Calculations on CsRbMg2Br3I3 (P-6m2) with BLYP+D3 yield a formation energy of -2.06 eV/atom.

With PET-OMAD-S (machine-learned potential), we obtain for a (11-20) slab of Sn2SiGe3 (P3m1) (6.4 Å thick hydrogen-passivated film) a surface energy relative to the bulk and H2 molecules of 0.290 J/m².

Calculations on HfGeSiN4 (P21/m) with DFT-PBE (remark: doubtful) yield a formation energy of -0.81 eV/atom.

With PET-OMAD-S (machine-learned potential), we obtain for a (11-20) slab of InGaP2 (P3m1) (thickness t = 4.0 Å) a surface energy of 0.59 J/m2.

Calculations on a (110) slab of chalcopyrite MgSnAs2 (I-42d) (thickness t = 4.3 Å) with MACE-MPA-0 (machine-learned potential) yield a surface energy of 0.47 J/m2.

With DFT-PBE, we obtain for a (100) slab of TiWNi4 (C2/m) (thickness t = 15.7 Å) a surface energy of 2.47 J/m2.

Calculations on a (110) slab of B2 cobalt monosilicide (thickness t = 7.8 Å) with DFT-PBE (remark: doubtful) yield a work function of 4.92 eV. Experimentally, CoSi (P213) has a work function of 4.87 eV (polycrystal).

Calculations on a (110) slab of CsCl-type iron rhodium (thickness t = 10.5 Å) with DFT (LDA) yield a density of states within about 0.2 eV of the Fermi level of 1.156 states/eV per atom, a spin polarisation near the Fermi level of -47.58 % and a largest spin moment on one atom of 3.098 μB.